Calculated properties

B1 H1 S1 [P2_13, cubic] / DFT (r2SCAN) / density ρ 2.21 g/cc / E_compound − E_competing phases 84 meV/atom / atomization energy per atom 4.15 eV atom⁻¹
Bi1 Cs1 Tl2 [Fm-3m, cubic] / DFT-PBE / density ρ 8.22 g/cc / E_compound − E_competing phases 51 meV/atom / atomization energy per atom 1.96 eV atom⁻¹ / Fermi-level density of states 0.27 per eV per atom
Al2 Se4 Sr1 [I-4, tetragonal] / DFT-PBE / density ρ 3.82 g/cc / E_compound − E_competing phases 51 meV/atom / atomization energy per atom 3.93 eV atom⁻¹
Al1 B2 Ir5 Zr2 [P4/mbm, tetragonal] / DFT-PBE / density ρ 14.25 g/cc / E_compound − E_competing phases 55 meV/atom / atomization energy per atom 7.33 eV atom⁻¹ / Fermi-level density of states 0.32 per eV per atom